Computed values

* InP, In-site Pd (PdIn), N↑ − N↓ equivalent to 2 μB at q = -1 and 1 μB at q = -2: r²SCAN (remark: the spin is unsure; one charge would lose its carrier to a band; this method missed its lab check) (2-/1-) level relative to the valence band maximum 1.04 eV, (2-/1-) level's depth below the conduction band minimum -0.01 eV
* I-adsorbed W(110) (θ = 3.5 I/nm², initially adsorbate-free surface), 0.85 nm² supercell: r²SCAN+rVV10 (remark: from a provisional projection) ⟨ICOHP⟩ of I–W bonds, added I bound to 3 W -1.90 eV, ⟨ICOBI⟩(I–W), added I, CN_W = 3 0.34
* protolytic elimination of HF from SiF(OH)3 + H2O to form Si(OH)4 in the gas phase: CCSD(T)//ωB97X-D3(BJ) reaction enthalpy ΔHr (298 K) 39.0 kJ/mol
* Co(CO)3(NO)(a) → Co(CO)2(NO)(a) + CO(a), CoSi2(110), Co/Si termination: RPBE//rev-vdW-DF2 (remark: a bond is so stretched that an adsorbate may be little more than its pieces; a ligand is bound by another atom than usual; the barrier may be far too high, as the path may not begin at the reactant's lowest pose; it probably has a faster way to split; the saddle is mainly another motion than the bond's breaking) reaction barrier measured from the adsorbed reactant 0.67 eV
* SiO2 on Si(001), O atom (bonded to 2 Si at 1.62 to 1.65 Å with an angle of 137°; 2.3 Å from the defect's centre; 1.9 Å into the amorphous SiO2 from the interface) at a Si dangling bond (backed by three O) with added Br (charge 0; 2.9 Å into the amorphous SiO2 from the interface) in a stack: r²SCAN ΔSCF on HSE06 geometries (remark: atoms' shifts narrowly missed their lab check; one small model of the interface) O 1s BE shift vs. the same atom without the defect 0.29 eV
* Cl substituting for Si at the coincidence interface of tetragonal MoSi2(110) with TiN(001), one solute atom per 1.06 nm², matched at 6:12 surface cells, rotated by 1.7°, TiN strained by 2.7% and -3.8%: r²SCAN (remark: not checked against measurements; an idealized interface, with no sites tried inside the TiN) minimum segregation energy over all sites, relative to a substitutional site in bulk MoSi2 (negative if bound) -2.75 eV
* tetragonal TiSrO3, Ti-site Ir (IrTi), N↑ − N↓ equivalent to 2 μB at q = +1 and 1 μB at q = 0: HISS (remark: depends on the cell's size; may include a distortion of the host itself; such values missed their lab check) Franck–Condon energy EFC in final charge state +1, from the ground-state geometry of initial charge state 0 0.97 eV, Huang–Rhys factor for lattice relaxation after the charge-state change 0 → +1, evaluated in charge state +1 18, effective vibrational energy ħΩ of the charge +1 state along the +1/0 configuration coordinate 45 meV, Franck–Condon energy EFC in final charge state 0, from the ground-state geometry of initial charge state +1 0.99 eV, Huang–Rhys factor for lattice relaxation after the charge-state change +1 → 0, evaluated in charge state 0 18, effective vibrational energy ħΩ of the charge 0 state along the +1/0 configuration coordinate 46 meV
* the reaction AlH3(N(CH3)3)* → AlH3* + N(CH3)3* on Ir(111) precovered with 1.9 hfac per nm², 1.61 nm² cell, hfac: hexafluoroacetylacetonate: optB88-vdW//rev-vdW-DF2 (remark: the same calculation in rev-vdW-DF2 missed its lab check on clean surfaces' barriers; the barrier may be too high, as the path starts above the reactants' lowest state; only an estimate, as no saddle converged; further bonds break past the saddle) transition-state energy relative to the gas-phase reactant -2.54 eV
* normal-density amorphous SiO2 generated by bond switching, reaction Si-O + HBr → Si-Br + H-O of one molecule with one Si-O bond, averaged over 3 representative bonds: rev-vdW-DF2 on r²SCAN+rVV10 geometries (remark: the same calculation in r2SCAN+rVV10 missed its lab check on reaction energies; the glass is a bond-switching model; at some sites the attacked bond doesn't fully break) ΔrE relative to the infinitely separated molecule and glass, negative if exoergic 1.49 eV
* isolated slab of 8 cation layers cleaved from bulk α-Al2O3 (corundum, R-3c) along the (01-12) plane, indexed to lattice parameters 4.8, 4.8 and 13.0 Å, both faces N-substituted, each with 1 × (2 N for 3 O) per 24 Å² cell: r²SCAN+rVV10 (remark: the same calculation in HSE06 missed its lab check; the k-mesh can miss a band edge) IP (bulk VBM, average of both sides) 7.46 eV
* ZrO2 in the tetragonal P42/nmc phase with 6.25% calcium and 12.5% niobium substitution on the cation sublattice, zero stress, one Zr26Nb4Ca2O64 special quasirandom structure (SQS): r²SCAN (remark: the same calculation in r2SCAN+rVV10 missed its lab check; the tetragonal cell has distorted in this method) relative energy with respect to the ferroelectric Pca2_1 phase 12.8 meV per formula unit
* diamond cubic Si in Fd-3m, Sn on Si's site next to interstitial F, net spin 0 μB at charge +1 and 1 μB at charge 0, in a metastable form at charge +1: HISS (remark: it has rearranged away from the named sites; one charge is never the lowest (negative U); the pair isn't bound at some charges; from an extrapolated curve; such barriers missed their lab check, and real ones can be far lower) classical electron capture barrier at charge +1 from the configuration coordinate diagram 0.02 eV, Marcus electron-capture barrier, q = +1 0.00 eV, Eb (Marcus), hole capture, q = 0 2.44 eV
* perovskite-phase SrZrO3 with 1 bismuth and 1 sodium co-substituted for strontium in every 8 formula units, lowest-energy configuration found, zero stress, space group P1, pseudocubic axes a ≤ b ≤ c, single-domain response at 0 K and constant strain: r²SCAN+rVV10 with PBEsol's Born charges and ε∞ (remark: this method missed its lab check; functionals give different space groups; the cell is polar, so this may be a frozen ferroelectric's response; its force constants are noisier than usual) smallest principal value of the zero-frequency dielectric tensor 36.7, intermediate principal static dielectric constant 41.5, largest principal component of the total (electronic + ionic) static dielectric tensor 53.1
* the gas-phase abstraction Si(CH3)3(N(CH3)2) + F → Si(CH3)3(N(CH2)(CH3)) + HF: PW6B95-D3(BJ) on a saddle from the learned potential OrbMol-v2 (remark: not checked against measurements; DFT didn't confirm this saddle) TS electronic energy relative to isolated reactants (doublet surface) -19.9 kJ/mol
* reaction AlH(CH3)2* → Al(CH3)2* + H* on Al/Sc-terminated Al3Sc(111) precovered with 2.5 (MeCp) per nm², supercell area of 2.03 nm²: harmonic transition-state theory on optB88-vdW//rev-vdW-DF2 (remark: the same calculation in rev-vdW-DF2 missed its lab check on clean surfaces' barriers; the surface itself rearranges; the layer rearranges into a higher form than its reference, and a lower one may exist; may include a further rebuilding of the surface) log10(kf/s⁻¹) at 200 °C 10.4, log10(kf/s⁻¹) at 300 °C 10.8, log10(kf/s⁻¹) at 400 °C 11.1, log10 of the reverse reaction rate per site in s⁻¹ at unit coverages and 300 °C 10.0, base-10 logarithm of the reaction probability per incident gas molecule at 300 °C, if not blocked by the layer 0.0
* RhSi in Pnma, randomly placed Rh atoms on Si sites, 12.0 per 100 lattice sites, or 24% of the Si sites: GGA-PBEsol (remark: the lattice partly rebuilt itself on relaxing; a cell changed shape, which a film might not allow; not fully relaxed) electronic density of states at the Fermi energy, N(EF) 0.59 states/(eV atom)
* a-Ga-Zn-O (cation ratio Ga:Zn = 1:1), O atom (of those within 4 Å) whose 1s level changes most at an O vacancy holding one H (charge +1): LAK ΔSCF on r²SCAN geometries (remark: not checked against measurements; a learned potential made the glass; without the cell's charged background, about 0.2 eV higher per unit of positive charge; some sites include a lasting rearrangement of the glass) relative O 1s binding energy (O mean in the defect-free film set to zero), mean across the 4 sites with 1 Ga + 2 Zn coordination -0.12 eV
* GaAs, B–Ga defect pair (BGa–GaAs), spin-1/2 center with charge +1, near-Cs symmetry: HSE06 (remark: probably depends on the cell's size) sum of As atomic spin populations 0.39 electrons, sum of B atomic spin populations -0.01 electrons, sum of Ga atomic spin populations 0.61 electrons
* ZnMgSe2 in P-4m2, Zn-site As (AsZn), chemically ordered alloy: DD-RSH-CAM As–Se nearest-neighbour bond length for charge 0 2.54 Å, As displacement from the ideal lattice site, charge state 0 0.69 Å, As–Se nearest-neighbour bond length for charge -1 2.56 Å, As displacement from the ideal lattice site, charge state -1 0.97 Å, As–Se nearest-neighbour bond length for charge -2 2.58 Å, As displacement from the ideal lattice site, charge state -2 1.51 Å
* monoclinic HfO2 in P21/c, interstitial B: DD-RSH-CAM (remark: a lower state may be missing; this method missed its lab check) (3-/1-) level relative to the valence band maximum 5.68 eV, (3-/1-) level's depth below the conduction band minimum 1.16 eV
* bilayer of a-Al2O3 on top of a-In3GaZn2O8, model's 2 O atoms bonded to three Al and one Zn in the amorphous Al2O3 in a stack: PBEsol on HSE06 geometries (remark: atoms' shifts narrowly missed their lab check; one small model of the interface) average initial-state binding-energy shift ΔEB of the O 1s level from its mean in the interior of the amorphous Al2O3 0.18 eV, minimum initial-state O 1s core-level shift relative to the mean line inside the amorphous Al2O3 0.17 eV, highest O 1s core-level BE shift excluding final-state effects, referenced to the mean line inside the amorphous Al2O3 0.18 eV
* AlN, N-site S (SN), charge 0, spin 1/2, about Cs symmetry, nucleus: N with 4 Al at 1.85 to 1.90 Å, 3.29 Å from the atom with the most spin: HSE06 net p-electron spin within the atom's projector augmented-wave sphere 0.025 electrons
* an O vacancy with added 2 H near the interface of Al2O3 on GaN(0001), 0.8 Å into the amorphous Al2O3 from interface 1, the Ga face, (0001), of GaN against Al2O3: r²SCAN (remark: one site in one model; a lower structure may be missing; not checked against measurements) energy of reaction for passivation, with the atomic chemical potential fixed by H2 molecules and EF at the centre of the GaN band gap (negative if energy is released) -0.57 eV
* diffusion of the pair of substitutional Mo and a vacancy on Ti sites along the (131) twin boundary in C54 TiSi2, a, b, c in order of increasing length: RPBE (remark: not checked against measurements) point-defect segregation energy from bulk TiSi2 (negative if exothermic) -1.02 eV
* Os in P63/mmc, K migration by the vacancy mechanism, on Os's site, paired with a vacancy of Os: r²SCAN (remark: this method missed its lab check on differences between solutes) activation energy of diffusion with equilibrium vacancies 4.90 eV, Ea for diffusion at constant cv 1.63 eV
* tetragonal rutile SnO2, Zn–Zn defect pair (ZnSn–ZnSn), charge -3, spin 1/2, about Cs symmetry, nucleus: Sn with 6 O at 2.01 to 2.10 Å, 3.69 Å from the atom with the most spin: HSE06 local spin population from Voronoi analysis 0.000 electrons
* amorphous 3:2:1 indium-gallium-zinc oxide, Zn atom (bonded to 3 O and 1 H; to 4 O without the defect; 1.66 Å from the defect) at an O vacancy holding two H (charge 0; as two H on metals; the missing O was bonded to 2 In, 1 Ga and 1 Zn; nearest metals Zn at 1.7 Å, Ga at 2.0 Å, In at 2.8 Å, In at 2.8 Å and In at 3.2 Å): r²SCAN (remark: such values missed their lab check; a learned potential made the glass; includes a lasting rearrangement of the glass) QCC C_Q for Zn-67 16.7 MHz, ηQ 0.42
* amorphous In-Ga-Zn oxide (In:Ga:Zn = 4:1:1), O atom (bonded to 2 In and 1 Ga; 3.92 Å from the defect) at an O vacancy (charge 0; the missing O was bonded to 4 In; nearest metals In at 1.8 Å, In at 2.0 Å, In at 2.4 Å, In at 2.7 Å and In at 3.6 Å): LAK on r²SCAN geometries (remark: such values missed their lab check; a learned potential made the glass; it may ionize in a larger cell) ¹⁷O QCC (C_Q) 3.49 MHz
* the reaction cyclo[C(O)CCH2CHCHCHCHCH]* → cyclo[C(O)CCH2CHCHCCHCH]* + H* on Rh(100): RPBE//rev-vdW-DF2 reaction barrier measured from the adsorbed reactant 0.55 eV
* HCHO* → HCO* + H* step on the (0001) facet of Ru precovered with 0.6 p-cymene per nm², 1.59 nm² cell, cymene: p-cymene: r²SCAN+rVV10//rev-vdW-DF2 (remark: the same calculation in rev-vdW-DF2 missed its lab check on clean surfaces' barriers; any barrier to entering the layer is left out) transition-state energy relative to the gas-phase reactant -1.57 eV
* MgO, B–F defect pair (BMg–FO), charge +1, spin 1/2, about Cs symmetry, nucleus: Mg with 6 O at 2.04 to 2.11 Å and 1 B at 2.54 Å, 2.54 Å from the atom with the most spin, mean of 2 alike: HSE06 (remark: the isotropic part lacks core polarization) ²⁵Mg principal hyperfine coupling constant of smallest magnitude -3.66 MHz, ²⁵Mg HFC principal component Aii (middle in magnitude) -3.72 MHz, ²⁵Mg HFC principal component Aii (largest in magnitude) -4.16 MHz
* rearranged m-ZrO2(001) slab with HF adsorbed on the bare surface at an areal density of 8.4 nm⁻², 1.07 nm² supercell: HSE06//r²SCAN+rVV10 (remark: a rebuilt layer, which a real surface needn't reach) valence-band maximum (VBM) of the upper half-slab on the absolute vacuum scale -8.70 eV, local LUMO energy in the slab's upper half (vacuum level as zero) -2.98 eV